Hf2CSi (Imm2); r2SCAN meta-GGA; density of states within about 0.4 eV of the Fermi energy 0.628 states/eV per atom
Hf4BNO2 (P2/m); DFT (PBE); density of states within about 0.4 eV of the Fermi energy 0.290 states/eV per atom
Na3I2Br (11-20) (P-6m2), 4.3 Å thin film; r2SCAN+D4; valence band maximum below the vacuum level 6.83 eV
CoNiF4 (010) (Cmmm), 6.7 Å thin film; CHGNet 0.3.0 (machine-learned potential); surface energy 0.38 J m⁻²
ScOs2 (P63/mmc), Hf substituting for Sc, 1 in 12; r2SCAN meta-GGA; density of states within about 0.4 eV of the Fermi energy 0.847 states/eV per atom
NbAlN2 (P-3m1), neutral V_Nb center, 36-atom supercell, +2.4% in-plane biaxial strain, (0001)-oriented in the ordered crystal's frame, pure-element reservoirs; PET-OMAD-S (machine-learned potential); energy of formation 2.39 eV
VCoSi (F-43m), neutral vanadium-on-Co antisite, cell size N_atoms = 24; DFT (PBEsol) (remark: doubtful: the moment doesn't fit the electron count, so bands are partly filled on this k-mesh); net spin magnetic moment per cell 3.474 μB; maximum site-projected spin moment 0.910 μB
FeB-type ZrSi (100), 13.9 Å thin film; DFT (PBEsol); mean nearest-neighbor separation 2.566 Å; film thickness (nucleus to nucleus) 12.31 Å; shortest nearest-neighbor distance 2.426 Å
Hf2NbZr3C3N3 (P31m); DFT (PBE); atomic volume 12.2 Å³/atom
YVO4 (I41/amd), (110) surface, 5.0 Å film; PET-OMAD-S (machine-learned potential); surface energy 0.77 J m⁻²
Ti6BGaSi (P-6); DFT (PBE); ΔE_f -0.55 eV atom⁻¹
In2Ga6P6AsSb (Cm); DFT (PBE); D_calc 4.527 g/cm3; mean nearest-neighbor separation 2.432 Å; a 26.64 Å; b 4.056 Å; lattice parameter c 7.029 Å; angle β between the conventional lattice vectors a and c 95.34 °
CeRuPO (P4/nmm), (100) surface, 6.0 Å film; DFT (PBEsol); surface energy 1.79 J m⁻²
SnGe2SeTe2 (P3m1); rSCAN (remark: doubtful: it includes the strain energy of another functional's geometry); ΔE_f -0.12 eV atom⁻¹
SiC2O6 (C222); MACE-MPA-0 (machine-learned potential) (remark: doubtful: the cell and its end members may not have kept one structure); ΔE_mix vs. P6222 SiO2 and P6222 CO2 -34.90 meV atom⁻¹
ordered SnS1.5Se0.5 (Pmc2_1), freestanding sheet, 2L; revPBE+D3(BJ); energy of cleavage 0.57 J m⁻²